HSE06+BSE run on CaAl2Ge2O8 in No. 147 finished: binding energy of the first direct exciton = 0.925 eV, E_X (lowest bright state) = 4.859 eV, refractive index at 589 nm including excitonic effects = 1.737; vs experiment: CaAl2Ge2O8 (phase not stated): refractive index = 1.647 (at 589 nm, greatest principal value)